Simulation summary

HF-adsorbed fluorinated rutile TiO2(110) (rearranged, terminal + bridging F, 7.0 HF/nm²), 1.15 nm^2 surface supercell by r2SCAN+rVV10 (remark: a rebuilt layer, which a real surface needn't reach; from a provisional projection; sensitive to the slab's thickness) => avg. ICOHP (O–Ti back bonds, intact), before modification, surface O binding 1 added H -5.10 eV, average O-Ti back-bond ICOHP after surface modification (unbroken bonds, surface O with 1 added H) -3.62 eV